DFT results

r2SCAN ΔSCF gives a nearest-neighbor V_Ge–F_O pair in α-quartz germanium dioxide (space group P3121, trigonal) (charge -1, atom: Ge with 1 F at 1.72 Å and 3 O at 1.74 to 1.75 Å, 1.7 Å from the defect) (remark: such values missed their lab check) a core-level Ge 2p binding-energy shift (relative to the perfect crystal) of -0.08 eV, an initial-state part of the Ge 2p shift (relative to the perfect crystal) of -0.25 eV and a final-state (screening) part of the Ge 2p shift (relative to the perfect crystal) of 0.17 eV.
PBEsol ΔSCF on HSE06 geometries gives a Ge atom (bonded to 3 Ge at 2.48 to 2.50 Å; 0.0 Å from the defect's centre; 0.5 Å into the Ge from the interface) at a Ge dangling bond (backed by three Ge) (charge -1; 0.5 Å into the Ge from the interface) in a stack of GeO2 on (111) germanium (remark: atoms' shifts narrowly missed their lab check; one small model of the interface) a core-level Ge 2p binding-energy shift (relative to the mean line inside the Ge without the defect) of -0.99 eV, an initial-state part of the Ge 2p shift (relative to the mean line inside the Ge without the defect) of -1.06 eV and a final-state (screening) part of the Ge 2p shift (relative to the mean line inside the Ge without the defect) of 0.07 eV.
r2SCAN ΔSCF on HSE06 geometries predicts that a Ge atom (bonded to 1 Si at 2.42 Å and 2 Ge at 2.48 to 2.49 Å; 2.0 Å from the defect's centre; 6.1 Å into the Si0.5Ge0.5 from the interface) at a Si vacancy (charge -2; 4.9 Å into the Si0.5Ge0.5 from the interface) in a stack of pseudomorphic Si0.5Ge0.5/Si(001) (remark: atoms' shifts narrowly missed their lab check; one small model of the interface) has a core-level Ge 2p binding-energy shift (relative to the mean line inside the Si0.5Ge0.5 without the defect) of -1.12 eV.
HSE06 ΔSCF predicts that a Ge atom (bonded to 1 Cl at 2.22 Å and 3 Ge at 2.43 to 2.55 Å; bonded to the added Cl; 0.8 Å into the Ge from the interface) at a Ge dangling bond (backed by three Ge) with added Cl (charge 0; 0.2 Å into the amorphous HfO2 from the interface) in a stack of HfO2 on Ge(001) (remark: atoms' shifts narrowly missed their lab check; one small model of the interface; includes a wider rearrangement of the stack) has a core-level Ge 2p binding-energy shift (relative to the same atom without the defect) of 0.59 eV.
r2SCAN ΔSCF gives Al on Y's site next to Ge on Y's site in cubic Y2O3 (space group Ia-3) (charge +1, on the Y site with 6 O at 2.28 Å and the Y site with 6 O at 2.25 to 2.33 Å, atom: Ge with 4 O at 1.78 to 1.83 Å, part of the defect) (remark: such values missed their lab check) a core-level Ge 2p binding-energy shift (relative to Ge on Y's site at charge +1) of -0.18 eV, an initial-state part of the Ge 2p shift (relative to Ge on Y's site at charge +1) of -0.20 eV and a final-state (screening) part of the Ge 2p shift (relative to Ge on Y's site at charge +1) of 0.02 eV.
HSE06 ΔSCF on r2SCAN geometries gives a nearest-neighbor Ti_Zr–Ge_Zr pair in monoclinic zirconia (space group P21/c, monoclinic) (charge 0, atom: Ge with 6 O at 1.87 to 2.26 Å, part of the defect) (remark: such values missed their lab check) a core-level Ge 2p binding-energy shift (relative to Ge on Zr's site at charge 0) of -0.09 eV.
PBEsol ΔSCF on r2SCAN geometries gives Al on La's site next to Ge on La's site in hexagonal La2O3 (space group P-3m1) (charge -3, atom: Ge with 2 O at 1.96 to 2.09 Å and 1 La at 3.24 Å, part of the defect) (remark: such values missed their lab check) a core-level Ge 2p binding-energy shift (relative to Ge on La's site at charge +1) of -2.46 eV.
PBEsol ΔSCF on r2SCAN geometries predicts that a nearest-neighbor O_C–Ge_Si pair in 4H-silicon carbide (4H polytype, charge +2, on the C site with 4 Si at 1.88 to 1.90 Å and the Si site with 4 C at 1.89 to 1.90 Å, atom: Ge with 3 C at 1.90 Å and 1 O at 2.24 Å, part of the defect) (remark: such values missed their lab check) has a core-level Ge 2p binding-energy shift (relative to Ge on Si's site at charge 0) of 1.61 eV.
HSE06 ΔSCF predicts that a Ge atom (bonded to 1 N at 1.92 Å and 3 Ge at 2.47 to 2.58 Å; bonded to the added N; 1.8 Å into the Ge from the interface) at a Ge dangling bond (backed by three Ge) with N in place of the Ge (charge -1; spin moment 1 μB; 1.2 Å into the Ge from the interface) in a stack of Al2O3 on (001) germanium (remark: atoms' shifts narrowly missed their lab check; one small model of the interface; the mean of any spin-split line) has a core-level Ge 2p binding-energy shift (relative to the mean line inside the Ge without the defect) of -0.11 eV.